Calculated properties

Crystal; Space group; Case; Theory; Remark; Result
Cd5S3SeTe; Imm2; at 4 GPa; vdW-DF; -; cell volume per atom 27.6 Å³ per atom
Cr3MnSe4; P2/m; -; DFT-PBEsol; not the ground state; cell volume per atom 17.3 Å³ per atom
B2 PdMn; Pm-3m; ε_biax = +1.5% in the (110) plane; SevenNet-0 (machine-learned potential); -; "strain energy 4.375 meV atom⁻¹; ⟨σ∥⟩ (tension positive) 2.983 GPa"
sodium aluminum hydride (NaAlH4); I4_1/a; (001)-plane biaxial strain: -4.5%, cell clamped out of plane; PET-OMAD-S (machine-learned potential); -; "strain energy 9.113 meV atom⁻¹; ⟨σ∥⟩ (tension positive) -3.279 GPa"
K3Sb; P63/mmc; -; PET-OMAD-S (machine-learned potential); -; "GH 6.46 GPa; Young's modulus (Voigt–Reuss–Hill average) 16.50 GPa; c11 23.84 GPa; c12 10.70 GPa; c13 3.74 GPa; c33 27.23 GPa"
ordered Cd0.5Zn0.5S; P3m1; ε_biax = +2.4% in the (10-10) plane; DFT-PBE; -; cell volume per atom 23.7 Å³ per atom
Mg3CdZn2O6; Cm; -1.2% biaxial strain in the (001) plane; PBEsol+D3; -; cell volume per atom 12.4 Å³ per atom
Zn4SSeTe2; P3m1; -; Stillinger-Weber (force field); -; lowest optical phonon frequency at Γ (imaginary shown as negative) 48.80 cm-1